First-principles data

We ran DFT (r2SCAN) on CdP₂O₆ [P2₁2₁2₁] and found that its formation energy from the elements is -2.2 eV/atom.
When Hg₄Bi₅ [R-3m] is calculated with DFT (r2SCAN), the formation energy from the elements is 0.1 eV/atom.